We ran DFT (PBEsol) on the V_N^0 defect (next to 6 In) in ordered Sc0.4In0.4Ga0.2N [R-3m] (30-atom simulation cell, with respect to the elemental phases) and found that its formation enthalpy is 1.81 eV. We ran DFT (r2SCAN) on TiTaGe [P31m] and found that its electronic density of states near the Fermi level (within about 0.4 eV) is 0.745 states/eV per atom. We ran hybrid DFT (HSE06) on the Cu_Ca^0 defect (next to 6 Au and 2 Cu) in Ca6Au5Cu [C2/m] (36-atom simulation cell, with respect to the elemental phases) (remark: doubtful: it includes the strain energy of another functional's geometry) and found that its formation enthalpy is 0.95 eV. When the V_Ni^0 defect (next to 2 Pt and 6 Sn) in Pt2Ni3Sn4 [P3m1] (supercell of 36 atoms) is calculated with DFT (r2SCAN), the mean radial displacement of the defect's first coordination shell (positive outward) is -0.014 Å and the maximum change in position of a host atom is 0.064 Å. We ran hybrid DFT (HSE06) on the Sr_Ca defect in CaCuSb [P6_3/mmc] (1/8 substitution) and found that its electronic density of states near the Fermi level (within about 0.4 eV) is 0.052 states/eV per atom. When Cu3AgO4 [Pmmm] is calculated with DFT (r2SCAN), the unit-cell parameter a is 3.079 Å, the b-axis lattice constant is 5.314 Å, the unit cell dimension c is 5.674 Å, the crystal density is 6.483 g cm⁻³, the mean nearest-neighbor separation is 1.942 Å and the avg. distance from Cu to its 4 NNs is 1.942 Å. When Zr3Pt2AuAl3 [P-62m] is calculated with hybrid DFT (HSE06), the electronic density of states near the Fermi level (within about 0.2 eV) is 0.362 states/eV per atom. We ran DFT (r2SCAN) on LaNi9In2 (100) [P4/mbm] (film 12.3 angstroms in thickness) and found that its electronic density of states near the Fermi level (within about 0.2 eV) is 0.919 states/eV per atom, its electron spin polarization in an energy window around E_F is -50.21 % and its largest local spin magnetic moment μ_spin is 0.657 μ_B.